{"formula": "an N dangling bond (backed by two Si) near the interface of nitrided SiO2 on Si0.75Ge0.25(110) strained to Si", "case": "0.3 Å into the amorphous SiO2 from interface 2, total charge 0, reaction: N-H + H′2 → N-H′ + HH′", "xc": "RPBE", "remark": "one path at one site in one model; the same calculation in HSE06 missed its lab check", "forward barrier [eV]": 3.20, "reverse barrier [eV]": 3.19, "reaction energy (final less initial state) [eV]": 0.00}
{"formula": "a Si dangling bond (backed by three C) near the interface of SiO2 on 4H-SiC(1-100)", "case": "0.2 Å into the 4H-SiC from interface 1, total charge 0, reaction: Si• + H2O → Si-OH + H", "xc": "HISS", "remark": "one path at one site in one model; not checked against measurements", "forward barrier [eV]": 1.41}
{"formula": "nitrogen vacancy near the Al2O3/Al0.25Ga0.75N(0001) interface", "case": "0.9 Å into the Al0.25Ga0.75N from interface 2, the N face, (000-1), of Al0.25Ga0.75N against Al2O3, total charge +2, reaction: H in the N vacancy → the vacancy + H on a nearby anion", "xc": "HISS", "remark": "one path at one site in one model; not checked against measurements", "forward barrier [eV]": 2.13}
{"formula": "vacant O site near the boundary between non-crystalline HfO2 and non-crystalline SiO2 (model 2)", "case": "1.0 Å into the amorphous HfO2 from interface 1, total charge 0, reaction: the O vacancy + H2 → 2 H on its cations", "xc": "HSE06", "remark": "one path at one site in one model; the H2 is bound to the site; not checked against measurements", "forward barrier [eV]": 0.07, "reverse barrier [eV]": 1.33, "reaction energy (final less initial state) [eV]": -1.27}
{"formula": "dangling bond of N3≡Si• type near the Si3N4 interface with both polar faces of Al0.25Ga0.75N", "case": "1.0 Å into the amorphous Si3N4 from interface 2, the N face, (000-1), of Al0.25Ga0.75N against Si3N4, total charge 0, reaction: Si-H + HF → Si-F + H2", "xc": "RPBE", "remark": "one path at one site in one model; not checked against measurements", "forward barrier [eV]": 1.82, "reverse barrier [eV]": 1.49, "reaction energy (final less initial state) [eV]": 0.33}
{"formula": "SiO2/Si(001) (model 2)", "case": "Si dangling bond (backed by three Si, a centre of the Pb family) near the interface, 1.1 Å into the Si from interface 1, total charge -1, reaction: Si-H → H in one of that atom's back bonds", "xc": "HISS", "remark": "one path at one site in one model; a carrier stays in the bands, so the reacting atoms have another charge; the same calculation in HSE06 missed its lab check", "forward barrier [eV]": 1.86, "reverse barrier [eV]": 0.29, "reaction energy (final less initial state) [eV]": 1.57}
{"formula": "Ga dangling bond with two As and one O back-bond near the Al2O3/cation-terminated In0.5Ga0.5As(001) interface", "case": "0.5 Å into the In0.5Ga0.5As from interface 1, the upper cation-terminated (001) face of In0.5Ga0.5As against Al2O3, total charge 0, reaction: Ga-H → bare Ga + H on a nearby anion", "xc": "r²SCAN", "remark": "one path at one site in one model; not checked against measurements", "forward barrier [eV]": 1.22, "reverse barrier [eV]": 0.25, "reaction energy (final less initial state) [eV]": 0.98}
{"formula": "a-Hf0.5Zr0.5O2/a-SiO2 interface with a nearby oxygen vacancy", "case": "0.3 Å into the amorphous Hf0.5Zr0.5O2 from interface 1, total charge 0, reaction: the O vacancy + H2 → 2 H on its cations", "xc": "r²SCAN+rVV10", "remark": "one path at one site in one model; the H2 is bound to the site; the reactants have a lower arrangement; not checked against measurements", "forward barrier [eV]": 0.11, "reaction energy (final less initial state) [eV]": -1.14}
{"formula": "dangling bond of N3≡Ga• type near the SiO2 interface with both polar faces of Al0.25Ga0.75N", "case": "0.6 Å into the Al0.25Ga0.75N from interface 1, the metal face, (0001), of Al0.25Ga0.75N against SiO2, total charge 0, reaction: Ga• + H2O → Ga-OH + H", "xc": "r²SCAN", "remark": "one path at one site in one model; the released atom ends up bonded, not free; more than one step, with one saddle converged; not checked against measurements", "forward barrier [eV]": 1.62}
{"formula": "near-interface Si dangling bond backed by three Si, HfSiO4 on Si(001)", "case": "0.5 Å into the Si from interface 2, the lower (001) face of Si against HfSiO4, total charge 0, reaction: Si• + H2O → Si-OH + H", "xc": "HSE06", "remark": "one path at one site in one model; the released atom ends up bonded, not free; an end point may not be fully relaxed; more than one step, with one saddle converged; the path dips below its start; not checked against measurements", "forward barrier [eV]": 0.93}
{"formula": "oxygen vacancy near the a-SiO2/β-Ga2O3(-201) interface", "case": "0.4 Å into the amorphous SiO2 from interface 1, total charge +1, reaction: H in the O vacancy → the vacancy + H on a nearby anion", "xc": "HISS", "remark": "one path at one site in one model; an end point may not be fully relaxed; more than one step, with one saddle converged; the path dips below its start; not checked against measurements", "forward barrier [eV]": 3.07}
{"formula": "regular Si-O bond near the interface of Si4O5N2 on Si(001)", "case": "1.4 Å into the amorphous Si4O5N2 from interface 1, total charge 0, reaction: among the atoms of Si-O + HF, a step that breaks F-H and forms Si-F and O-H", "xc": "r²SCAN", "remark": "one path at one site in one model; a more direct path may be much lower; not checked against measurements", "forward barrier [eV]": 1.73, "reverse barrier [eV]": 1.23}
{"formula": "intact Al–O bond near the amorphous Al2O3/amorphous Si3N4 interface", "case": "1.1 Å into the amorphous Al2O3 from interface 1, total charge 0, reaction: Al-O + H2 → Al-H + H-O", "xc": "r²SCAN+rVV10", "remark": "one path at one site in one model; not checked against measurements", "forward barrier [eV]": 1.54, "reverse barrier [eV]": 0.45, "reaction energy (final less initial state) [eV]": 1.09}
{"formula": "a Ge dangling bond (backed by two Si and one Ge) near the interface of SiO2 on relaxed Si0.25Ge0.75(001)", "case": "0.9 Å into the Si0.25Ge0.75 from interface 1, total charge 0, reaction: Ge• + HF → Ge-F + H", "xc": "LC-ωPBE", "remark": "one path at one site in one model; the released atom ends up bonded, not free; an end point may not be fully relaxed; not checked against measurements", "forward barrier [eV]": 1.62}
{"formula": "an As dangling bond (backed by two Ga and one As) near the interface of Al2O3 on As-terminated GaAs(001)", "case": "1.2 Å into the GaAs from interface 1, the upper As-terminated (001) face of GaAs against Al2O3, total charge 0, reaction: As• + H2O → As-OH + H", "xc": "HSE06", "remark": "one path at one site in one model; the released atom ends up bonded, not free; not checked against measurements", "forward barrier [eV]": 0.99, "reverse barrier [eV]": 1.03, "reaction energy (final less initial state) [eV]": -0.04}
{"formula": "N-vacancy defect near the interface of pseudomorphically strained Al0.25Ga0.75N on GaN(0001)", "case": "6.2 Å into the GaN from interface 2, the N face, (000-1), of GaN against Al0.25Ga0.75N, total charge +2, reaction: H in the N vacancy → the vacancy + H on a nearby anion", "xc": "HSE06", "remark": "one path at one site in one model; not checked against measurements", "forward barrier [eV]": 2.40}